Calculated properties

GFN1-xTB (tight binding) run on cubic titanium monocarbide, uniaxial [111] strain of -0.5% finished: E(ε) − E(0) = 0.255 meV per atom, uniaxial tensile stress (negative in compression) = -1.728 GPa
GGA-PBEsol run on zinc-blende ZnO, under biaxial strain of +2.4% in the (001) plane finished: E(ε) − E(0) = 3.795 meV per atom, direction-averaged in-plane stress σip (positive for tension) = 2.133 GPa
GGA-PBEsol run on Rb2PtC2 in P-3m1, under biaxial strain of +3% in the (0001) plane finished: E(ε) − E(0) = 7.107 meV per atom, direction-averaged in-plane stress σip (positive for tension) = 1.429 GPa
r²SCAN run on ordered In0.5Al0.5P in P-4m2, uniaxial [100] strain of -3.6% finished: E(ε) − E(0) = 11.24 meV per atom, uniaxial tensile stress (negative in compression) = -4.367 GPa
WC run on ordered Si0.5Ge0.25Sn0.25 in P-4m2, under biaxial strain of -1% in the (001) plane finished: E(ε) − E(0) = 1.889 meV per atom, direction-averaged in-plane stress σip (positive for tension) = -1.254 GPa
r2SCAN+rVV10 run on wurtzite silicon carbide, under biaxial strain of -1% in the (10-10) plane finished: E(ε) − E(0) = 3.993 meV per atom, direction-averaged in-plane stress σip (positive for tension) = -6.054 GPa
GFN1-xTB (tight binding) run on cubic indium(III) phosphide in F-43m, under biaxial strain of -1.5% in the (001) plane finished: E(ε) − E(0) = 2.966 meV per atom, direction-averaged in-plane stress σip (positive for tension) = -1.205 GPa
SevenNet-l3i5 (machine-learned potential) run on B2 CoAl in Pm-3m, +2.25% uniaxial strain along [110] finished: E(ε) − E(0) = 4.240 meV per atom, uniaxial tensile stress (negative in compression) = 5.188 GPa
GGA-PBEsol run on cubic boron nitride, ε_biax = +3% in the (001) plane, all other strains zero finished: E(ε) − E(0) = 30.21 meV per atom, direction-averaged in-plane stress σip (positive for tension) = 25.89 GPa
PET-OMAD-S (machine-learned potential) run on rutile GeO2 in P42/mnm, +0.5% biaxial strain in the (001) plane finished: E(ε) − E(0) = 0.519 meV per atom, direction-averaged in-plane stress σip (positive for tension) = 1.745 GPa
GGA-PBEsol run on rock-salt NaBr in Fm-3m, +2% uniaxial strain along [001], other dimensions held finished: E(ε) − E(0) = 0.814 meV per atom, uniaxial tensile stress (negative in compression) = 0.831 GPa
MACE-MPA-0 (machine-learned potential) run on zinc-blende CdS in F-43m, +0.75% biaxial strain in the (110) plane finished: E(ε) − E(0) = 0.722 meV per atom, direction-averaged in-plane stress σip (positive for tension) = 0.588 GPa
PET-OMAD-S (machine-learned potential) run on AlBN2 in P-4m2, ε_biax = +2% in the (110) plane, all other strains zero finished: E(ε) − E(0) = 11.92 meV per atom, direction-averaged in-plane stress σip (positive for tension) = 11.39 GPa
PET-MAD-S 1.6 (machine-learned potential) run on zinc-blende gallium antimonide, ε_biax = +2% in the (110) plane, all other strains zero finished: E(ε) − E(0) = 8.279 meV per atom, direction-averaged in-plane stress σip (positive for tension) = 2.175 GPa
SevenNet-l3i5 (machine-learned potential) run on ordered Mg0.5Zn0.5Se in R-3m, under +3.38% shear between [11-20] and [0001] finished: E(ε) − E(0) = 0.848 meV per atom, tangential stress = 0.455 GPa
PBE+D3 run on CuAu-ordered GaP0.5As0.5 in P-4m2, under biaxial strain of +2.25% in the (001) plane finished: E(ε) − E(0) = 7.859 meV per atom, direction-averaged in-plane stress σip (positive for tension) = 2.492 GPa
vdW-DF-cx run on lithium antimonide in Fm-3m, uniaxial [111] strain of -0.5% finished: E(ε) − E(0) = 0.159 meV per atom, uniaxial tensile stress (negative in compression) = -0.552 GPa
PET-MAD-S 1.6 (machine-learned potential) run on ordered Sc0.5In0.5N in R-3m, under +1.8% shear between [0001] and [1-100] finished: E(ε) − E(0) = 1.073 meV per atom, tangential stress = 1.613 GPa
optB88-vdW run on halite (table salt), under biaxial strain of -1.5% in the (001) plane finished: E(ε) − E(0) = 2.960 meV per atom, direction-averaged in-plane stress σip (positive for tension) = -1.163 GPa
GFN1-xTB (tight binding) run on ordered Ge0.25Si0.75 in P-4m2, under biaxial strain of +2.4% in the (110) plane finished: E(ε) − E(0) = 9.643 meV per atom, direction-averaged in-plane stress σip (positive for tension) = 2.758 GPa
Stillinger-Weber (force field) run on ordered CdS0.5Se0.5 in P-4m2, uniaxial [001] strain of +1% finished: E(ε) − E(0) = 0.617 meV per atom, uniaxial tensile stress (negative in compression) = 0.758 GPa
r²SCAN run on PbFCl-type CaFCl, under biaxial strain of -3% in the (001) plane finished: E(ε) − E(0) = 8.263 meV per atom, direction-averaged in-plane stress σip (positive for tension) = -2.442 GPa
GGA-PBE run on rock-salt lead(II) selenide in Fm-3m, uniaxial [001] strain of -1% finished: E(ε) − E(0) = 1.186 meV per atom, uniaxial tensile stress (negative in compression) = -1.234 GPa
PET-OMat-S+D3(BJ) (machine-learned potential) run on wurtzite MgSe in P63mc, -1% biaxial strain in the (0001) plane finished: E(ε) − E(0) = 1.246 meV per atom, direction-averaged in-plane stress σip (positive for tension) = -0.777 GPa
GGA-PBE run on Li2PdO2 in Immm, uniaxial [010] strain of -2.25% finished: E(ε) − E(0) = 2.168 meV per atom, uniaxial tensile stress (negative in compression) = -2.884 GPa
EAM (force field) run on L12 MgAg3 in Pm-3m, -0.8% biaxial strain in the (001) plane finished: E(ε) − E(0) = 0.367 meV per atom, direction-averaged in-plane stress σip (positive for tension) = -0.426 GPa
EAM (force field) run on CsCl-type MgPd in Pm-3m, -1% biaxial strain in the (001) plane finished: E(ε) − E(0) = -0.387 meV per atom, direction-averaged in-plane stress σip (positive for tension) = 0.358 GPa
CHGNet 0.3.0 (machine-learned potential) run on CuAu-I Ga0.5Al0.5As, +1.6% axial strain along [001] at fixed cross-section finished: E(ε) − E(0) = 1.112 meV per atom, uniaxial tensile stress (negative in compression) = 0.936 GPa
PET-OMat-S (machine-learned potential) run on lithium calcium germanate in I-42m, ε_biax = +4.5% in the (001) plane, all other strains zero finished: E(ε) − E(0) = 30.56 meV per atom, direction-averaged in-plane stress σip (positive for tension) = 8.639 GPa
PBEsol+D3 run on GeSSe in P3m1, -1.5% uniaxial strain along [0001], other dimensions held finished: E(ε) − E(0) = 0.835 meV per atom, uniaxial tensile stress (negative in compression) = -0.582 GPa
GFN1-xTB (tight binding) run on RuO2 in P42/mnm, +0.5% uniaxial strain along [001] finished: E(ε) − E(0) = 0.165 meV per atom, uniaxial tensile stress (negative in compression) = 1.287 GPa
r²SCAN run on alpha-germanium monotelluride, under biaxial strain of +2.4% in the (0001) plane finished: E(ε) − E(0) = 8.737 meV per atom, direction-averaged in-plane stress σip (positive for tension) = 2.095 GPa